Simulation summary

compound  symmetry  system  theory  remark  mean electron effective mass [electron masses]  measured
Na3SbO4  P-43n  -  r2SCAN+rVV10  -  0.42  -
HfGeSi₂O₈  P3m1, no. 156  -  revTPSS  -  0.63  -
SnMgO2  -  sheet  r2SCAN  -  0.70  -
ordered Sn₀.₇₅Ge₀.₂₅Se  Pm, no. 6  +1% biaxial strain in (001), no Poisson relaxation  r2SCAN+rVV10  -  0.30  -
2H-silicon carbide  -  +1.6% biaxial strain in (101̄0), no Poisson relaxation  PBE+D3  -  0.37  unstrained SiC (6H, P63mc): electron mass = 0.69 m_e
Ge3Si13  Cm  -2% uniaxial strain along [100]  PBE  doubtful  0.29  -
TiPb₉O₁₁  P4, no. 75  (001) in-plane biaxial strain of -1.5%  PBE+D3(BJ)  -  0.50  -
monoclinic AlGaO₃  -  -  LDA  -  0.34  -
V₂LaLiO₇  I4̄m2, no. 119  -  PBEsol  doubtful: the gap is so narrow that the bands may be inverted  0.41  -
CSi2N4  P21/m  -  GFN1-xTB (tight binding)  -  0.86  -
ordered PbS₀.₅Se₀.₅  R3m, no. 160  -  PBE  -  0.50  -
ordered Mo₀.₅W₀.₅S₂  C2/m, no. 12  -  GFN1-xTB (tight binding)  doubtful  1.33  -
Mo₂W₂Se₇Te  P3m1, no. 156  -  PBE+D3(BJ)  -  0.53  -
GaNbO₄ (gallium niobate)  Cmmm, no. 65  -  PBE  -  0.61  -
TaScCa₂O₆  I4/m, no. 87  -  PBE  doubtful  0.91  -
LaTaO₄ (lanthanum tantalate)  P2/c, no. 13  ε_[001] = -0.5%, uniaxial  WC  -  1.54  -